crystal	functional	shortest interfacial C–Rh bond, adsorbate C to surface Rh [Å]	longest C-C bond length in the adsorbate [Å]
C(CHCH<sub>3</sub>)CHCHCHCH ring adsorbed on Rh(111)	rev-vdW-DF2	2.10	1.51